{"formula": "reaction Ru(chd)(CO)3* → Ru(chd)(CO)2* + CO* on Ru(10-15) precovered with 5.9 NH per nm²", "case": "1.69 nm² cell, chd: 1,3-cyclohexadiene", "xc": "optB88-vdW//rev-vdW-DF2", "remark": "the same calculation in rev-vdW-DF2 missed its lab check on clean surfaces' barriers; the layer rearranges into a higher form than its reference, and a lower one may exist; an adsorbed state may be short-lived; the search may have missed a lower arrangement of the layer", "activation energy from the adsorbed reactant [eV]": 0.22}
{"formula": "ZrO2 (Pca2₁) doped with Sn at 6.25% of the cation sublattice", "case": "film orientation (001), -2% biaxial strain, single quasi-random Zr30Sn2O64 supercell, lowest unconstrained path located for switching 32 formula units", "xc": "HSE06 on r²SCAN+rVV10 geometries", "remark": "not checked against measurements; the path passes a structure below both polar states", "switching barrier Eb [meV per formula unit]": 31.2}
{"formula": "isolated Br atom on unsupported graphene containing an SW(55-77) defect", "xc": "RPBE-D3(0) on r²SCAN+rVV10 geometries", "remark": "r2SCAN+rVV10 missed the one such barrier measured; bonds of the sheet break open; the atom probably desorbs more easily than it passes; partly strain, at r2SCAN+rVV10's lattice constant", "permeation barrier across the sheet relative to the landing site [eV]": 7.56}
{"formula": "ScF3(100) surface at its five-coordinated site", "case": "ligand transfer F* + SiBr4 → Br* + SiFBr3, which hands Br to a top Sc atom (originally bonded to 5 F), surface area of 1.62 nm² per cell", "xc": "r²SCAN+rVV10", "remark": "this method missed its lab check on barriers", "E(TS) − E(adsorbed state) [eV]": 0.23, "TS energy relative to separated reactants [eV]": -0.49, "reverse activation energy from the adsorbed products [eV]": 0.50}